First-principles data

At the r²SCAN+rVV10 level, Li5TiP3 (space group Imm2, No. 44) shows a total magnetic moment per atom of 0.00 μB per atom.
According to DFT (PBEsol), K2Se3 (space group Cmc21, No. 36) has a total magnetic moment per atom of 0.00 μB per atom.
At the r²SCAN+rVV10 level, Li2GeTe2 (space group P-3m1, No. 164) shows a total magnetic moment per atom of 0.00 μB per atom.
At the DFT (PBEsol) level, CoAlH6 (space group R-3, No. 148) shows a total magnetic moment per atom of 0.00 μB per atom.
At the HSE06 hybrid DFT level, Ca2ScAsS2 (space group I4/mmm, No. 139) shows a total magnetic moment per atom of 0.00 μB per atom.
At the DFT (PBE) level, Ag2YBiS4 (space group R-3m, No. 166) shows a total magnetic moment per atom of 0.00 μB per atom.
According to DFT (PBE), KHg4In6 (space group P4/mmm, No. 123) has a total magnetic moment per atom of 0.00 μB per atom.
At the r²SCAN+rVV10 level, ordered CsGeBr1.5Cl1.5 (space group P1, No. 1) shows a total magnetic moment per atom of 0.00 μB per atom.
At the r²SCAN+rVV10 level, LaPtSi (space group P-6m2, No. 187) shows a total magnetic moment per atom of 0.00 μB per atom.
According to rev-vdW-DF2, Cs2Cu2GeS4 (space group C222, No. 21) has a total magnetic moment per atom of 0.00 μB per atom.
At the HSE06 hybrid DFT level, CuInSi4As4 (space group P1, No. 1) shows a total magnetic moment per atom of 0.00 μB per atom.
At the rev-vdW-DF2 level, WP4 (space group C2/c, No. 15) shows a total magnetic moment per atom of 0.00 μB per atom.
At the r2SCAN meta-GGA level, ordered Ga1.5Al0.5O3 (space group R3, No. 146) shows a total magnetic moment per atom of 0.00 μB per atom.
According to r2SCAN meta-GGA, NaLiBe2F6 (space group P43212) has a total magnetic moment per atom of 0.00 μB per atom.
At the DFT (PBE) level, Ba2YAuPb2 (space group P-4m2, No. 115) shows a total magnetic moment per atom of 0.00 μB per atom.
At the r2SCAN meta-GGA level, LiBiPd2O4 (space group P4/nmm, No. 129) shows a total magnetic moment per atom of 0.00 μB per atom.
According to vdW-DF-cx, ScI3 (space group R-3, No. 148) has a total magnetic moment per atom of 0.00 μB per atom.
According to r²SCAN+rVV10, Pb3Br2Cl4 (space group P212121) has a total magnetic moment per atom of 0.00 μB per atom.
At the r²SCAN+rVV10 level, CsInO (space group C2/m, No. 12) shows a total magnetic moment per atom of 0.00 μB per atom.
According to r2SCAN meta-GGA, Sn3(PO4)F3 (space group R3, No. 146) has a total magnetic moment per atom of 0.00 μB per atom.
At the DFT (PBE) level, CdBr2Cl4 (space group P2/m, No. 10) shows a total magnetic moment per atom of 0.00 μB per atom.
According to r²SCAN+D4, PtUO4 (space group C2/m, No. 12) has a total magnetic moment per atom of 0.00 μB per atom.
At the r²SCAN+rVV10 level, CaAlSi (space group I41md) shows a total magnetic moment per atom of 0.00 μB per atom.
According to r²SCAN+rVV10, Mg3SbN (space group P63/mmc, No. 194) has a total magnetic moment per atom of 0.03 μB per atom.